1. 4H-silicon carbide, Mo hopping between interstitial positions, path: the lowest for long-range travel within one plane, charge +1: r²SCAN (remark: not checked against measurements) migration barrier Em 3.26 eV